First-principles data

compound, system, functional, remark, result
gaseous CFBr, name: bromofluoromethylene, ωB97X-D3(BJ), -, mode 1 harmonic frequency (3 modes sorted low to high) 364 cm^-1; mode 2 harmonic frequency (3 modes sorted low to high) 685 cm^-1; mode 3 harmonic frequency (3 modes sorted low to high) 1216 cm^-1
"aluminum (111) surface, bare before adsorption, with 29.0 × 10¹⁴ O atoms/cm² adsorbed", "reaction 1/2 O2(g) → O(surface), 0.83 nm² cell", r2SCAN+rVV10, "this method missed its lab check; a rebuilt layer, which a real surface needn't reach", ΔE_r averaged over coverage from 0 to this value -5.24 eV; mean energy of reaction for raising the coverage from 21.8 per nm² to this value -5.49 eV